We ran a collision-limit estimate on r²SCAN-D4//PBE0-D3(BJ) on the gas-phase reaction Mg(OAc)2 → Mg(OAc) + OAc (remark: not checked against measurements) and found that its log10 of an upper bound on the high-pressure rate constant in s⁻¹ at 200 °C is -35.9, its log10 of an upper bound on the high-pressure rate constant in s⁻¹ at 300 °C is -26.2 and its log10 of an upper bound on the high-pressure rate constant in s⁻¹ at 400 °C is -19.4. We ran a collision-limit estimate on CCSD(T)//PBE0-D3(BJ) on the gas-phase reaction Li(C5Me5) → Li + C5Me5 (remark: not checked against measurements) and found that its log10 of an upper bound on the high-pressure rate constant in s⁻¹ at 200 °C is -17.1, its log10 of an upper bound on the high-pressure rate constant in s⁻¹ at 300 °C is -11.1 and its log10 of an upper bound on the high-pressure rate constant in s⁻¹ at 400 °C is -7.0. When the gas-phase reaction Ga(CF3)Cl2 → GaCl2 + CF3 is calculated with a collision-limit estimate on PBE0-D3(BJ) (remark: not checked against measurements), the log10 of an upper bound on the high-pressure rate constant in s⁻¹ at 200 °C is -9.8, the log10 of an upper bound on the high-pressure rate constant in s⁻¹ at 300 °C is -4.8 and the log10 of an upper bound on the high-pressure rate constant in s⁻¹ at 400 °C is -1.3. When the gas-phase reaction Ti(SiMe3)(OMe)3 → Ti(OMe)3 + SiMe3 is calculated with a collision-limit estimate on CCSD(T)//PBE0-D3(BJ) (remark: not checked against measurements), the log10 of an upper bound on the high-pressure rate constant in s⁻¹ at 200 °C is -3.1, the log10 of an upper bound on the high-pressure rate constant in s⁻¹ at 300 °C is 0.9 and the log10 of an upper bound on the high-pressure rate constant in s⁻¹ at 400 °C is 3.8. When the gas-phase reaction [La(OMe)3]2 → 2 La(OMe)3 is calculated with a collision-limit estimate on ωB97M(2)//PBE0-D3(BJ) (remark: not checked against measurements), the log10 of an upper bound on the high-pressure rate constant in s⁻¹ at 200 °C is -4.9, the log10 of an upper bound on the high-pressure rate constant in s⁻¹ at 300 °C is -0.7 and the log10 of an upper bound on the high-pressure rate constant in s⁻¹ at 400 °C is 2.2. We ran a collision-limit estimate on ωB97M(2)//PBE0-D3(BJ) on the gas-phase reaction ZrCpF3 → ZrCpF2 + F (remark: not checked against measurements) and found that its log10 of an upper bound on the high-pressure rate constant in s⁻¹ at 200 °C is -51.7, its log10 of an upper bound on the high-pressure rate constant in s⁻¹ at 300 °C is -39.7 and its log10 of an upper bound on the high-pressure rate constant in s⁻¹ at 400 °C is -31.3. When the gas-phase reaction GaH2Me → GaH2 + Me is calculated with a collision-limit estimate on ωB97M(2)//PBE0-D3(BJ) (remark: not checked against measurements), the log10 of an upper bound on the high-pressure rate constant in s⁻¹ at 200 °C is -18.1, the log10 of an upper bound on the high-pressure rate constant in s⁻¹ at 300 °C is -11.9 and the log10 of an upper bound on the high-pressure rate constant in s⁻¹ at 400 °C is -7.5. We ran a collision-limit estimate on ωB97M(2)//PBE0-D3(BJ) on the gas-phase reaction Sc(iPr)3 → Sc(iPr)2 + iPr (remark: not checked against measurements) and found that its log10 of an upper bound on the high-pressure rate constant in s⁻¹ at 400 °C is -1.1.